{"formula": "gas-phase reaction Ru(EtCp)Me(CO)2 + NH3 → RuMe(NH2)(CO)2 + EtCpH", "xc": "transition-state theory on ωB97M-V//PBE0-D3(BJ)", "remark": "not checked against measurements; the saddle lies below the separated products; the barrier from the reactants' complex may be much higher", "lg(k′/s⁻¹) at 200 °C and 100 Pa coreactant partial pressure, pseudo-first-order": -17.2, "lg(k′/s⁻¹) at 300 °C and 100 Pa coreactant partial pressure, pseudo-first-order": -13.8, "lg(k′/s⁻¹) at 400 °C and 100 Pa coreactant partial pressure, pseudo-first-order": -11.5}
{"formula": "gas-phase dissociation AlMe(OH2) → Al(OH2) + CH3", "xc": "PBE0-D3(BJ)//ωB97X-D3(BJ)", "remark": "not checked against measurements; a structure keeps a stray imaginary mode", "bond dissociation energy (BDE) at 0 K [eV]": 2.87}
{"formula": "α-cristobalite SiO2(101) with 4.9 OCH3 per nm²", "case": "surface O atom (bonded to 2 Si; 2.3 Å below the surface's top heavy atom; one of 4 alike)", "xc": "PBEsol ΔSCF on r2SCAN+rVV10 geometries", "remark": "its lab check passed, but had no case like this", "O 1s XPS binding energy on the vacuum scale with single-line experimental calibration [eV]": 537.05, "O 1s core-level shift with respect to the substrate line [eV]": 0.19}
{"formula": "adlayer of SiCl on the Si termination of Mo5Si3(110)", "case": "A = 1.01 nm²", "xc": "optB88-vdW//rev-vdW-DF2", "remark": "not checked against measurements; at best metastable in rev-vdW-DF2", "average formation energy ΔE_form per adsorbed species at 9.9 adsorbates/nm², with gaseous SiH4, HCl and H2 as references [eV]": -0.95}
{"formula": "a single Cu adatom on Ru(0001) with In in a quarter of its top layer", "xc": "r2SCAN+rVV10", "remark": "not checked against measurements; the slab's magnetism may be an artefact; the added element's arrangement is assumed", "lowest-barrier direction's hop activation energy [eV]": 0.604}
{"formula": "Mo(CH3C(CH2)(CH3)N)((CH3)3CN)Cl2 adsorbed on Mo(110) precovered with 6.8 N per nm²", "case": "A = 1.75 nm²", "xc": "rev-vdW-DF2", "remark": "the surface itself rearranges; the layer rearranges into a higher form than its reference, and a lower one may exist", "shortest bond from adsorbate Mo to surface Mo [Å]": 2.56, "shortest C–Mo bond length between adsorbate and surface [Å]": 2.25, "shortest N–Mo bond length between adsorbate and surface [Å]": 1.94, "shortest Cl–Mo bond length between adsorbate and surface [Å]": 2.51, "longest C–C bond in the adsorbed species [Å]": 1.57, "longest molybdenum-nitrogen bond length in the adsorbate [Å]": 2.07}
{"formula": "reaction BN(C(CH3)(NCH(CH3)2))(CH(CH3)2)* → iPr-amd* + B* on Cu(111)", "case": "iPr-amd: N,N'-diisopropylacetamidinate", "xc": "rev-vdW-DF2", "remark": "this method missed its lab check", "barrier height from the adsorbed reactant to the transition state [eV]": 2.14}
{"formula": "amorphous InGaZnO4", "case": "H atom (of a hydroxyl; nearest O at 0.974 and 2.07 Å; its O has Ga at 1.96 Å (which has 4 O), Zn at 2.03 Å (4 O), Zn at 2.32 Å (4 O)) at an O vacancy holding two H (charge +2; as one H on metal and a hydroxyl; the missing O was bonded to 1 Ga and 3 Zn; nearest metals Zn at 1.8 Å, Zn at 1.9 Å, Zn at 2.7 Å, Ga at 3.1 Å and In at 3.4 Å)", "xc": "r²SCAN", "remark": "such values missed their lab check, which had only other elements; a learned potential made the glass", "²H quadrupolar coupling constant (C_Q) [MHz]": 0.272, "electric field gradient asymmetry parameter": 0.04}
{"formula": "the gas-phase dissociation InCl(OH2) → In(OH2) + Cl", "xc": "PBE0-D3(BJ)//ωB97X-D3(BJ)", "remark": "not checked against measurements", "bond dissociation energy (BDE) at 0 K [eV]": 4.59}
{"formula": "vapor-phase oxidative addition (OA) step PtCl2(CO) + HI → PtHCl2I(CO)", "xc": "ωB97X-D3(BJ)", "q(Pt) (Hirshfeld, reactant 1) [e]": 0.41, "internuclear distance of the reacting I–H bond in the second reactant [Å]": 1.61, "Mayer bond order (MBO) of the reactive I–H bond in the second reactant": 0.99, "I Hirshfeld charge (reactant 2) [e]": -0.06}
{"formula": "PdAl", "sg": "P213", "case": "(110) surface, outer planes as cut: Al/AlPd/Pd/Pd at depths of 0.0/0.7/1.4/1.7 Å", "xc": "rev-vdW-DF2", "remark": "not checked against measurements", "workfunction [eV]": 4.70}
{"formula": "initially bare InP(110), after adsorbing 6.1 HCl per nm²", "case": "removal of one surface atom as PCl3(g), 1.47 nm² cell", "xc": "rev-vdW-DF2//r2SCAN+rVV10", "remark": "not checked against measurements; a rebuilt layer, which a real surface needn't reach; an upper bound", "energy cost of removal at the easiest site found, with any ligands abstracted from the surface [eV]": 3.69}
{"formula": "CH2CCHCCH* → CH2CCH* + CHC* on Al-terminated RuAl(100)", "xc": "RPBE//rev-vdW-DF2", "remark": "not checked against measurements", "ΔE_rxn (species adsorbed separately) [eV]": 0.42}
{"formula": "NbI5", "sg": "P-1", "xc": "rev-vdW-DF2", "remark": "has imaginary modes", "ω_max (no LO–TO splitting) [cm⁻¹]": 226, "E_ZPE [eV/atom]": 0.017, "molar vibrational entropy at 298 K (per mole of formula units) [J/(mol K)]": 309.0}
{"formula": "CoSi", "sg": "P213", "case": "F trapped at a vacancy of Co, F adjacent to 1 Si", "xc": "PBEsol on rescaled r2SCAN geometries", "remark": "not checked against measurements", "binding energy of interstitial fluorine to the vacancy excluding ZPE (positive for attraction) [eV]": 2.98, "energy released when the vacancy captures an interstitial F atom (positive if exothermic, with r²SCAN zero-point correction) [eV]": 3.00}
{"formula": "amorphous indium gallium zinc oxide with an atomic ratio of In:Ga:Zn = 1:3:6", "case": "O atom (bonded to 3 Ga; 2.35 Å from the defect) at interstitial H (charge -1; as H on metal; nearest metals Ga at 1.7 Å, Zn at 1.8 Å, Ga at 2.2 Å, Ga at 2.6 Å and In at 3.5 Å)", "xc": "r²SCAN", "remark": "such values missed their lab check; a learned potential made the glass; usually not the lowest form at this charge", "NQCC C_Q for ¹⁷O [MHz]": 4.66, "electric field gradient asymmetry parameter": 0.54}
{"formula": "surface reaction AlH(N(CH3)2)(ads) → Al(N(CH3)2)(ads) + H(ads) on NiAl(110) with Al/Ni termination", "xc": "harmonic transition-state theory on RPBE//rev-vdW-DF2", "decadic logarithm of the forward rate coefficient in s⁻¹ at 200 °C": 13.0, "decadic logarithm of the forward rate coefficient in s⁻¹ at 300 °C": 13.1, "decadic logarithm of the forward rate coefficient in s⁻¹ at 400 °C": 13.1, "log10 of the reverse rate constant in s⁻¹ at 300 °C, per site at unit coverages": 9.4}
{"formula": "Ni_6 supported on CH3-passivated Si(111), every top-layer Si atom capped by a single CH3", "case": "most favorable adsorption geometry found, cluster unreacted with the surface", "xc": "HSE06+D3(BJ)//r2SCAN+rVV10", "remark": "the same calculation in r2SCAN+rVV10 missed its lab check; an atom lies within the surface; may include a change of the surface itself; includes the cost of raising sunken adatoms to the surface; a larger cell may hold a lower, longer shape; rests on an intact structure that is metastable against reacting with the surface; the flat form isn't level", "energy gain per atom on clustering of isolated adatoms (positive if clustering is favorable) [eV]": -0.25}
{"formula": "the aqueous cleavage of the In-O bond of In(OH)F(H2O)-OIn(OH)2(H2O) (a cluster model of In2O3) by HF", "case": "3 further explicit waters, etchant at 1 mol/L, a path on which the metal first binds the new group", "xc": "LC-ωPBE-D3(BJ)/SMD//B3LYP-D4", "remark": "this method missed its lab check; the change with temperature is unreliable; the metal has fewer neighbors than in many solids, so may react far more easily than its film; the metal may hold too few waters; ωB97M-V's barriers on metals are below measured ones; forms with a further bridge, which can be much lower, were left out", "log10 of the pseudo-first-order Eyring rate constant per bond in s⁻¹ at 80 °C and 1 mol/L etchant": 6.5}
{"formula": "cubic BN", "case": "Zn on B's site, charge +1, 2 unpaired electrons, no free-carrier scattering", "xc": "r2SCAN + T-matrix and Boltzmann transport", "remark": "this method missed its lab check on dopants that give free carriers; the defect's scattering is probably a little low; leaves out scattering by the defect's spin or reorientation; rough, as its spin state depends on the k-points; sensitive to a small gap between the defect's levels", "defect concentration n_d that lowers κ_L by 10% at 300 K [cm⁻³]": 2.5e+18, "defect concentration n_d that lowers κ_L by 50% at 300 K [cm⁻³]": 4.9e+19}
{"formula": "TiN(111) covered by 2/3 ML O + 1/3 ML OH, both on the N sites that continue the bulk lattice", "case": "surface Ti atom (bonded to 3 O, and to Cl of the adsorbate; 0.6 Å above the adsorbate-free surface's top heavy atom) beside adsorbed atomic Cl, adsorption density 1.08 nm⁻²", "xc": "PBEsol ΔSCF on r2SCAN+rVV10 geometries", "remark": "its lab check passed, but had no case like this; an idealized termination; a bond of the surface opens", "Ti 2p3/2 core-level shift with respect to the substrate line [eV]": 0.89}
{"formula": "the gas-phase dissociative electron attachment e⁻ + Hf(iPr)Cl3 → HfCl3 + iPr⁻", "xc": "ωB97M-V//ωB97X-D3(BJ)", "remark": "not checked against measurements", "thermochemical threshold at 0 K [eV]": 3.33}
{"formula": "hydroxylated (-111)-oriented monoclinic HfO2 surface with 2.3 × 10¹⁴ terminal and 2.3 × 10¹⁴ bridging OH per cm²", "case": "band of the antisymmetric Hf-O stretch of O bonded to three Hf (mixed with the skeletal bend at Hf bonded to seven O; antisymmetric Hf-O stretch of O bonded to two Hf; one mode per cell) at the reacting site after the step (O)2HfCl2* + H2O → (O)2HfCl(OH)* + HCl (earlier: HfCl4 binds at O-H and loses Cl as HCl, then the grafted group loses Cl as HCl to another O-H), simulation cell of 1.3 nm²", "xc": "r2SCAN+rVV10", "remark": "the product may have lower forms", "average interatomic distance in the bonds that stretch [Å]": 1.951, "k_∥ (Cartesian, interatomic, along the bond) [eV/Å²]": 19.3, "contrib. of named motion to band [%]": 37}
{"formula": "adlayer of CN on the Si termination of NbSi2(10-12)", "case": "A = 1.53 nm²", "xc": "rev-vdW-DF2", "Φ(θ = 5.2 nm⁻²) [eV]": 5.17, "mean Bader charge per adsorbate at 5.2 per nm² [e]": -1.87, "Φ(θ = 6.5 nm⁻²) [eV]": 5.14, "mean Bader charge per adsorbate at 6.5 per nm² [e]": -1.77}